Computed values

Compound & System & Method & Remark & Lower bound on the imaginary frequency of the transition state [cm⁻¹] \\
\hline
bare InAs(110) & etch step *In + *AsH2 + HBr(g) → *In-Br + AsH3(g) (HBr turning AsH2 into AsH3; once the site has reacted with 2 HBr), 1.57 nm² cell & r²SCAN+rVV10 & the saddle covers only a later part of the step; so low a frequency is only rough & 157 \\
Ge(111), with one H on each top Ge atom & etch step (*Ge)SiH2F → *GeF + SiH2(g) (SiH2 leaving), 1.25 nm² cell & r²SCAN+rVV10 & other bonds change too; the saddle covers only part of the step; so low a frequency is only rough & 128 \\
(101) face of α-cristobalite (SiO2) bearing 4.9 single silanols (≡Si–OH) per square nanometre & reaction O-InMe2* + tBuOH → O-InMe(OtBu)* + CH4 (co-reactant's ligand exchange; following O-H* + InMe3 → O-InMe2* + CH4; the grafted In is bonded to one O and one OH of the surface), 1.63 nm² cell & r²SCAN+rVV10 & - & 1097 \\
clean Si(001)-2×1 & reaction GeH3SiH3(g) → GeH2SiH3* + H* (dissociative adsorption) at neighbouring atoms of two dimers in one row (bare Si and bare Si), 2.36 nm² cell & r²SCAN+rVV10 & so low a frequency is only rough & 76 \\
otherwise clean GaP(110) surface & reaction Ga(CH3)2* → GaCH3* + CH3* (decomposition of an adsorbed fragment; the group's CH3 moves to a surface Ga atom that is bonded to its site, and its Ga atom bonds to a surface Ga atom that is bonded to its site) at two bonded surface atoms (Ga-CH3 and P-Ga(CH3)2), 1.25 nm² cell & r²SCAN+rVV10 & so low a frequency is only rough & 106 \\
(100)-oriented Si0.5Ge0.5 with a 2×1 surface whose dimer atoms each carry one Cl & etch step H(g) → H (on the site's neighbour Si), with none of the surface's bonds parted (the first reaction of H• near the Si-Si back bond of (*Si)2SiCl2; once the site has reacted with 1 Cl2), near the site: one Si that starts bonded to Si at 2.33, Si at 2.35, Si at 2.35 and Ge at 2.41 Å, 1.22 nm² cell & r²SCAN+rVV10 & includes the strain of a crowded layer; one random arrangement of the alloy; the saddle may be that of another motion; so low a frequency is only rough & 195 \\